r²SCAN run on Ir2CrAl [I4/mmm] finished: unscreened plasma frequency = 3.00 eV, Fermi-surface rms average of v_F = 3.38 ×10⁵ m/s, resistivity–mean free path product (ρλ) = 20.6 ×10⁻¹⁶ Ω m², minimum plasma frequency = 1.80 eV, maximum plasma energy ħω_p = 4.52 eV, resistivity–mean free path product along the best axis = 9.81 ×10⁻¹⁶ Ω m²
r2SCAN+U run on TiRb₃F₆ [No. 2] finished: formation energy = -3.3 eV per atom
r²SCAN run on FeMoBaP₂ [No. 119] finished: G = 41.8 GPa, modulus of elasticity in tension = 108 GPa, Poisson ratio (ν) = 0.29, density = 5.81 g/cm3, bulk modulus −V(∂P/∂V) = 84.0 GPa, universal anisotropy index (5G_V/G_R + K_V/K_R − 6) = 0.60
r²SCAN run on ZnLa₃ [No. 123] finished: nearest-neighbour bond length d(La–Zn) = 3.24 angstrom, NN La–La separation = 3.54 angstrom